Q: What does r2SCAN meta-GGA give for the F-for-O substitution in amorphous Ga-Zn oxide with 1 Ga to every 5 Zn (fourfold oxygen site, Zn–O bonds of 1.89, 1.94, 1.96 and 2.19 Å before substitution, ε_F at the CBM, ½F2 and ½O2 as references) (remark: a learned potential made the glass; not checked against measurements; one site in one model)?
A: The formation energy (charge +1) is -1.05 eV.

Q: What does r2SCAN meta-GGA give for an O atom (bonded to 2 Ga and 1 Zn; 1.90 Å from the defect) at interstitial H (charge +1; as a hydroxyl; nearest metals Ga at 2.3 Å, Ga at 2.4 Å, Ga at 2.5 Å, Ga at 2.5 Å and Ga at 3.1 Å) in a-Ga-Zn-O (cation ratio Ga:Zn = 5:1) (remark: such values missed their lab check; a learned potential made the glass)?
A: The quadrupole coupling C_Q of ¹⁷O is -4.56 MHz and the field-gradient asymmetry η is 0.34.

Q: What does r2SCAN-D4/SMD//B3LYP-D4 with 12 explicit outer waters give for the aqueous half-reaction [Cu(H2O)6]³⁺ + e⁻ ⇌ [Cu(H2O)6]²⁺ (remark: the method's mean absolute error on like measurements is 0.30 V; a species often fell apart among outer waters)?
A: The standard reduction potential vs SHE is 1.73 V.

Task: estimate the rev-vdW-DF2 result for the surface reaction cyclo[C(CCH)CCHCHCHCH](ads) → cyclo[CCCHCHCHCH](ads) + CHC(ads) on Ru(10-15) (remark: this method missed its lab check).
Answer: activation barrier from the adsorbed reactant 1.30 eV

Task: estimate the r2SCAN meta-GGA result for a Ga atom (bonded to 4 O; 3.21 Å from the defect) at an O vacancy (charge 0; the missing O was bonded to 2 In and 1 Ga; nearest metals In at 1.5 Å, In at 2.0 Å, Ga at 2.9 Å, Ga at 3.2 Å and In at 3.2 Å) in InGaZnO4 in a low-density amorphous state at 5.53 g/cm³ (remark: not checked against measurements; a learned potential made the glass; with the core hole its sign may differ).
Answer: initial-state Ga 1s binding-energy shift (relative to its element's mean in the defect-free film) -0.15 eV and initial-state Ga 1s binding-energy shift (relative to the same atom without the defect) -0.10 eV

Q: What does r2SCAN+rVV10 give for La/Nb co-substituted ZrO2 (monoclinic, P21/c) with cation fractions of 3.12% and 3.12%, respectively (zero pressure, one Zr30LaNbO64 SQS) (remark: not checked against measurements)?
A: The energy relative to the polar Pca21 phase is -25.3 meV per formula unit.

Q: What does harmonic transition-state theory on r2SCAN+rVV10//rev-vdW-DF2 give for the reaction NH3* + F* → NH2* + HF* on Si-terminated tetragonal MoSi2(112) (remark: the same calculation in rev-vdW-DF2 missed its lab check on barriers)?
A: The log10 of the forward rate constant in s⁻¹ (200 °C, per site at unit coverages) is -0.9, the log10 of the forward rate constant in s⁻¹ (300 °C, per site at unit coverages) is 1.7 and the log10 of the forward rate constant in s⁻¹ (400 °C, per site at unit coverages) is 3.2.

Task: estimate the r2SCAN-D4//ωB97X-D3(BJ) result for the gas-phase dissociation ZrCp → Zr + Cp (remark: not checked against measurements; a ground state's spin is unsure; an atom's spin-orbit lowering may be too small).
Answer: bond dissociation energy at 0 K 4.29 eV

Task: estimate the B3LYP-D4/C-PCM result for the second intermediate in the aqueous cleavage of the Si-O bond of SiF3-OSi(OH)F2 (a cluster model of SiO2) by water (3 further explicit waters, in pure water, associative path; at this point: adduct).
Answer: Si-O distance (bond to the leaving group) 1.668 Å

Q: What does ωB97M-V//ωB97X-D3(BJ) give for gaseous Pd(allyl) (name: (allyl)palladium) (remark: not checked against measurements)?
A: The vertical ionization energy is 6.48 eV, the adiabatic ionization energy is 6.33 eV, the adiabatic electron affinity (the anion is rearranged) is 0.80 eV and the anion vertical detachment energy (the anion is rearranged) is 1.08 eV.

Q: What does ωB97M-V/SMD//B3LYP-D4 give for the aqueous cleavage of the Ga-N bond of Ga(OH)2(H2O)-NH2 (a cluster model of GaN) by HCl (3 further explicit waters, etchant at 1 mol/L, its parts already together, a path on which the metal first binds the new group) (remark: this method missed its lab check; the metal has fewer neighbors than in many solids, so may react far more easily than its film; the metal may hold too few waters; ωB97M-V's barriers on metals are below measured ones)?
A: The Gibbs energy barrier at 25 °C (largest rise from the reactants or any minimum reached first) is 39.4 kJ/mol and the log10 of the Eyring rate per bond in s⁻¹ (25 °C, 1 mol/L of preassociated etchant) is 5.9.

Task: estimate the GGA-PBEsol result for C migration by the vacancy mechanism in wurtzite AlN (space group P63mc) (path: the lowest for long-range travel within one plane, on N's site, paired with a vacancy of N, charge +2) (remark: not checked against measurements).
Answer: migration barrier 3.13 eV